Simulation summary

A Zn atom (bonded to 4 O at 1.88 to 2.02 Å) in amorphous InGaZnO<sub>4</sub> (non-defective cell, melt-quench realization 3) was studied in r²SCAN with semicore states (remark: such values missed their lab check; a learned potential made the glass), where its ⁶⁷Zn quadrupolar coupling constant C_Q equals 19.1 MHz.